Simulation summary

Q: What does r2SCAN give for Sr2Cu4AuSb3 in P-4m2, #115?
A: The reflectance (450 nm) is 44 %, the reflectance (550 nm) is 41 %, the reflectance (633 nm) is 49 % and the reflectance (650 nm) is 49 %.

Task: estimate the r2SCAN result for La2NiPt3Ga4 in P-4m2, #115.
Answer: reflectance (450 nm) 48 %, reflectance (550 nm) 54 %, reflectance (633 nm) 56 % and reflectance (650 nm) 57 %

Q: What does r2SCAN give for Sr2PtSi3 in Fmmm, #69?
A: The reflectance (450 nm) is 35 %, the reflectance (550 nm) is 36 %, the reflectance (633 nm) is 37 % and the reflectance (650 nm) is 37 %.

Q: What does r²SCAN+rVV10 give for Ca2Sn2Bi3 in C2/m?
A: The reflectance (450 nm) is 58 %, the reflectance (550 nm) is 53 %, the reflectance (633 nm) is 52 % and the reflectance (650 nm) is 52 %.

Q: What does r2SCAN give for Hf2Sn in Pnma, #62?
A: The reflectance (450 nm) is 50 %, the reflectance (550 nm) is 52 %, the reflectance (633 nm) is 53 % and the reflectance (650 nm) is 53 %.

Task: estimate the r2SCAN result for Sr5Ag4In in P4/mmm, #123.
Answer: reflectance (450 nm) 50 %, reflectance (550 nm) 44 %, reflectance (633 nm) 44 % and reflectance (650 nm) 44 %

Task: estimate the r2SCAN result for ZrTa14Nb in Cmmm, #65.
Answer: reflectance (450 nm) 41 %, reflectance (550 nm) 35 %, reflectance (633 nm) 59 % and reflectance (650 nm) 65 %

Q: What does r2SCAN give for Pt6TlSn in P4/mmm, #123?
A: The reflectance (450 nm) is 59 %, the reflectance (550 nm) is 68 %, the reflectance (633 nm) is 65 % and the reflectance (650 nm) is 65 %.